Calculations on orthorhombic Ta3N5(001) deposited on tetragonal BaMoO4(101) with r2SCAN+rVV10 yield a work of separation W_sep of 1.33 J m-2, a closest atomic contact across the interface of 2.13 angstrom and an interfacial dipole of 2.96 eV. Calculations on monoclinic Bi2Se3O10(100) deposited on monoclinic ZnAs2(100) with r2SCAN+rVV10 yield a work of separation W_sep of 0.32 J m-2, a closest atomic contact across the interface of 2.08 angstrom and an interfacial dipole of 0.11 eV. Calculations on trigonal BaMg2As2(10-11) deposited on orthorhombic Gd3GaO6(110) with r2SCAN+rVV10 yield a work of separation W_sep of 0.96 J m-2, a closest atomic contact across the interface of 1.99 angstrom and an interfacial dipole of 0.84 eV. Calculations on tetragonal W2B(211) deposited on tetragonal TiAlN2(001) [rock salt (100)] with r2SCAN+rVV10 yield a work of separation W_sep of 3.28 J m-2, a closest atomic contact across the interface of 2.16 angstrom and a contact potential difference Φ(W2B) − Φ(TiAlN2) of 3.21 eV. Calculations on rutile IrO2(100) deposited on monoclinic AlGa3N4(010) [wurtzite (11-20)] with r2SCAN+rVV10 (remark: this method failed a lab check: work of separation) yield a work of separation W_sep of 2.42 J m-2. Calculations on rhombohedral KPrS2(10-14) deposited on orthorhombic LaYO3(001) with r2SCAN+rVV10 yield a work of separation W_sep of 0.81 J m-2, a closest atomic contact across the interface of 2.27 angstrom and an interfacial dipole of -0.37 eV. Calculations on fcc Al(111) deposited on α-Ti3AlC2(0001) with r2SCAN+rVV10 yield a work of separation W_sep of 3.64 J m-2, a closest atomic contact across the interface of 2.68 angstrom and a contact potential difference Φ(Al) − Φ(Ti3AlC2) of -0.71 eV. Calculations on rhombohedral LaAlO3(10-14) deposited on cubic La2Hf2O7(110) with r2SCAN+rVV10 yield a work of separation W_sep of 1.05 J m-2, a closest atomic contact across the interface of 2.04 angstrom and an interfacial dipole of 0.61 eV.